Simulation summary

Calculations on Fr₂PaCl₆ (P3̄m1, No. 164) with r2SCAN+rVV10 shifted to the HSE06 gap yield a photon energy at which the direct absorption coefficient reaches 1 μm⁻¹ of 4.67 eV, a computed absorption edge offset above E_g of 1.27 eV, a photon energy at which the direct absorption coefficient reaches 10 μm⁻¹ of 6.70 eV, a linear absorption coefficient (direct transitions, 589 nm) of 0.00 per μm and a η_max of an ideal 0.5 μm thick solar cell (direct transitions only) of 0.1 %. With r2SCAN shifted to the HSE06 gap, we obtain for ordered K₀.₅Na₀.₅MgSi₂O₅F (C2/m, No. 12) a photon energy at which the direct absorption coefficient reaches 1 μm⁻¹ of 7.44 eV, a computed absorption edge offset above E_g of 0.17 eV, a photon energy at which the direct absorption coefficient reaches 10 μm⁻¹ of 9.10 eV, a linear absorption coefficient (direct transitions, 589 nm) of 0.00 per μm and a η_max of an ideal 0.5 μm thick solar cell (direct transitions only) of 0.0 %. With r2SCAN shifted to the HSE06 gap, we obtain for Er(ClO₄)₃ (P6₃/m, No. 176) (remark: 4f levels left out) a photon energy at which the direct absorption coefficient reaches 1 μm⁻¹ of 7.59 eV, a computed absorption edge offset above E_g of 0.32 eV, a photon energy at which the direct absorption coefficient reaches 10 μm⁻¹ of 7.90 eV, a linear absorption coefficient (direct transitions, 589 nm) of 0.00 per μm and a η_max of an ideal 0.5 μm thick solar cell (direct transitions only) of 0.0 %. Calculations on C₁₁H₁₁NO₅Zn (P1̄, No. 2) with r2SCAN+rVV10 shifted to the HSE06 gap yield a photon energy at which the direct absorption coefficient reaches 1 μm⁻¹ of 4.52 eV, a computed absorption edge offset above E_g of 0.07 eV, a photon energy at which the direct absorption coefficient reaches 10 μm⁻¹ of 4.96 eV, a linear absorption coefficient (direct transitions, 589 nm) of 0.00 per μm and a η_max of an ideal 0.5 μm thick solar cell (direct transitions only) of 0.0 %.